Calculated properties

When a vanadium-for-indium substitution in InP (charge q = 0, 2S = 2, n_def = 1×10²⁰ cm⁻³) is calculated with r2SCAN + T-matrix and Boltzmann transport (remark: this method missed its lab check; leaves out scattering by the defect's spin or reorientation), the phonon thermal conductivity kph at 300 K for a Casimir length of 20 nm is 3.97 W/mK, the phonon thermal conductivity kph at 300 K for a Casimir length of 100 nm is 9.20 W/mK and the phonon thermal conductivity kph at 300 K for a Casimir length of 1000 nm is 20.1 W/mK. We ran harmonic transition-state theory on RPBE//rev-vdW-DF2 on the H-transfer step from adsorbed BH3 to the Mo(110) surface, BH3* → BH2* + H* and found that its log10 of the rate constant of the forward reaction in s⁻¹ at 200 °C is 10.6, its log10 of the rate constant of the forward reaction in s⁻¹ at 300 °C is 11.1, its log10 of the rate constant of the forward reaction in s⁻¹ at 400 °C is 11.5, its base-10 logarithm of the per-site reverse rate constant in s⁻¹ at 300 °C and unit coverages is 8.3 and its log10 of the probability of reaction per surface impingement from the gas at 300 °C is 0.0. When Fe on Si's site in 4H-SiC in P63mc (4H polytype, hexagonal (h) Si site, charge +1, 1 unpaired electron, no free-carrier scattering, 1e20 defects/cm³) is calculated with r2SCAN + T-matrix and Boltzmann transport (remark: this method missed its lab check on dopants that give free carriers; leaves out scattering by the defect's spin or reorientation), the mode-averaged phonon scattering rate at 2 THz due solely to defect-induced mass disorder is 0.076 ns⁻¹, the mode-averaged phonon scattering rate at 3 THz due solely to defect-induced mass disorder is 0.44 ns⁻¹, the mode-averaged phonon scattering rate at 4 THz due solely to defect-induced mass disorder is 1.8 ns⁻¹, the mode-averaged phonon scattering rate at 6 THz due solely to defect-induced mass disorder is 22 ns⁻¹, the mode-averaged phonon scattering rate at 8 THz due solely to defect-induced mass disorder is 100 ns⁻¹ and the mode-averaged phonon scattering rate at 12 THz due solely to defect-induced mass disorder is 46 ns⁻¹. When H interstitial in amorphous In-Ga-O (In:Ga = 1:5) (180-atom cell, configuration 4, Fermi energy at the conduction band edge, ½H2 reference) is calculated with r²SCAN (remark: a learned potential made the glass; not checked against measurements; includes a lasting rearrangement of the glass), the lowest formation energy over all sites for a hydroxyl next to two trapped electrons at charge -1 is 0.04 eV.